Simulation summary

formula; symmetry; system; functional; result; observed
zincblende gallium monophosphide; F-43m, No. 216; +2% biaxial strain in the (110) plane, other dimensions held; GW (G0W0@PBE); theoretical energy gap 1.98 eV; unstrained GaP (zincblende, F-43m): band gap = 2.25 eV (indirect)
Na3Ag2F5; Immm; +1% uniaxial strain along [001]; PET-MAD-S 1.6 (machine-learned potential); "strain energy per atom 0.190 meV atom⁻¹; σ_uniaxial (tensile > 0) 0.445 GPa"; -
zincblende gallium monoarsenide; F-43m, No. 216; -2.4% biaxial strain in the (001) plane; HSE06@PBE; theoretical energy gap 1.00 eV; unstrained GaAs (cubic, F-43m): band gap = 1.42 eV (direct)
tetragonal PtCo2Fe3; P4/mmm, No. 123; -; PET-OMat-S (machine-learned potential); min. optical phonon freq. at Γ (imag. as negative) 79.45 cm⁻¹; -
2H-silver gallate; P6_3/mmc, No. 194; -; DFT-PBE; "cell length a 3.034 Å; length of lattice vector c 12.52 Å; calculated density 6.972 g/cm3; mean nearest-neighbour distance 2.047 Å"; -
rhombohedral LuSc2LaO6; R32, No. 155; -; hybrid DFT (HSE06); theoretical energy gap 5.40 eV; -
monoclinic ordered Hf1.5Ti0.5NbN3; C2/m, No. 12; +3% uniaxial strain along [001], other dimensions held; PET-OMat-S (machine-learned potential); "strain energy per atom 12.12 meV atom⁻¹; σ_uniaxial (tensile > 0) 11.14 GPa"; -
InGaO3; R-3; -0.8% biaxial strain in the (0001) plane; DFT-PBEsol; "cell length a 5.200 Å; length of lattice vector c 14.22 Å; calculated density 6.958 g/cm3; mean nearest-neighbour distance 1.980 Å; shortest O–X distance (X in the first shell) 1.950 Å; distance from oxygen to the furthest atom in its first coordination sphere 2.273 Å"; -